Crystal, Symmetry, System, Method, Remark, Result, observed
TiV₂Cr, #123, "(110) surface plane, 6.2 Å film", LDA, doubtful: it includes the strain energy of another functional's geometry, E_surf 2.64 J/m², -
CaAg₄Zn₂, #139, "(100) surface plane, 10.4 Å film", HSE06, doubtful: it includes the strain energy of another functional's geometry, E_surf 0.89 J/m², -
VW₂MoSi₈, #123, "Ge at the Si position (next to 5 Si, 4 V and 1 W), 1 in 32", vdW-DF3-opt1, -, ΔE_sub 0.54 eV, -
RbLiCdSe₂, #119, -, HSE06, -, computed bandgap energy 2.46 eV, -
Sr₅Pb₃F, #69, -, r²SCAN+SOC, -, DOS within ~0.4 eV of E_F 0.481 states/eV per atom, -
ordered Zr₀.₅Ti₀.₅Te₂, #10, "Ru at the Ti position, 1 in 4", r²SCAN+rVV10, -, unit-cell edge length a 6.719 Å; unit-cell edge length b 3.853 Å; unit cell dimension c 6.611 Å; average distance from the dopant site to its 6 nearest neighbors 2.756 Å; change in average atomic volume -1.998 %, -
K₂ThAu₂Te₄, #12, "(100) surface plane, 8.1 Å film", r2SCAN, -, E_surf 0.22 J/m², -
CoNi₅Al₉, #146, -, EAM (force field), -, mean atomic volume 15.7 Å³ per atom, -
WMo₃Se₄Te₄, #8, -, HSEsol, -, computed bandgap energy 1.20 eV, -
Ta₃Nb₈, #12, "(001) surface plane, 18.6 Å film", r2SCAN, -, electron work function 3.78 eV, -
HfPd5Al, P4/mmm, "Pt substituting for Pd (12-fold site), 1 in 20", mBEEF, -, DOS within ~0.4 eV of E_F 0.221 states/eV per atom, -
Ti₂Pt₂GaSb, #122, -, HSE06, -, computed largest energy gap near the Fermi level 1.432 eV; computed highest occupied to lowest unoccupied eigenvalue gap 1.432 eV, -
wurtzite BN, -, -, r2SCAN, -, unit-cell edge length a 2.544 Å; unit cell dimension c 4.208 Å, "a = 2.55, c = 4.213 Å (w-BN, 298 K, X-ray structural analysis)"
BaCaPtAl, #160, -, PET-MAD-S 1.6 (machine-learned potential), -, ΔH_f -0.74 eV per atom, -
La₃CBi, #221, -, SOGGA, -, bulk modulus K 67 GPa, -
V3WCr, C2/m, "(110) surface, 8.7 Å film", HSE06, doubtful: it includes the strain energy of another functional's geometry, E_surf 3.20 J/m², -
Au₅In₃, #63, "Pb at the In position (7-fold site), 1 in 12", PBEsol, -, ΔE_sub 0.36 eV, -
Ta5RhPt4, P4/mmm, "(110) surface, 7.9 Å film", AM05, -, DOS within ~0.2 eV of E_F 1.138 states/eV per atom, -
In3Al2As4Sb, Imm2, "(100) surface, 8.5 Å film", PBEsol, -, computed minimum vertical band gap 1.006 eV, -
fergusonite YNbO₄, -, "H at the O position (4-fold site), 1 in 16", LDA, -, net magnetic moment of the simulation cell (spin only) 1 μB; largest local magnetic moment (spin contribution) 0.494 μB, -
Zn7Se2Te5, Cm, -, r2SCAN, -, unit-cell edge length a 7.341 Å; unit-cell edge length b 4.238 Å; unit cell dimension c 24.31 Å, -
Pd2TlSe3, P-3m1, "Co substituting for Pd (6-fold site), 1 in 12", vdW-DF-C09, doubtful: it includes the strain energy of another functional's geometry, ΔE_sub 0.08 eV, -
ordered Hf₀.₅Zr₀.₅Ga, #9, "Si at the Ga position (next to 2 Ga, 3 Hf and 4 Zr), 1 in 16", PBEsol, -, ΔE_sub -0.78 eV, -
YPt₃P, #107, "neutral Pt monovacancy (12-fold site), 25-atom cell", r²SCAN-L, -, DOS within ~0.4 eV of E_F 0.484 states/eV per atom, -
Co4Pt5Cu, Cm, -, PET-OMat-S (machine-learned potential), -, elastic Debye temperature θ_D 287.3 K, -
Pb3O4, P42/mbc, "Ge substituting for Pb (6-fold site), 1 in 12", HSE06, -, computed largest energy gap near the Fermi level 2.057 eV; computed highest occupied to lowest unoccupied eigenvalue gap 2.057 eV, "undoped Pb3O4 (red lead, P42/mbc): band gap = 2.25 eV"
TaNbW₂Se₈, #156, -, rVV10, -, DOS within ~0.4 eV of E_F 0.404 states/eV per atom, -
HfPt₂, -, "(101)-oriented slab, about 13 Å thick ({301} on the underlying tetragonal axes), with Pd for the outermost Pt", optB86b-vdW, -, electron work function 4.68 eV, -
B1 ScSe, -, "B at the Se position, 1 in 16", HSE06, -, DOS within ~0.4 eV of E_F 0.485 states/eV per atom, -
LaPdIn₄, #63, "(110) surface plane, 13.2 Å film", HSE06, -, DOS within ~0.2 eV of E_F 0.350 states/eV per atom, -
Hf₅Pt₃, #193, "neutral Hf monovacancy (5-fold site), 32-atom cell, Hf-rich", r²SCAN+SOC, doubtful: it includes the strain energy of another functional's geometry, ΔE_f 3.58 eV, -
CaAgF₃, #161, "(112̄0) surface plane, 5.9 Å film", HSE06, -, electron affinity (EA) 2.59 eV, -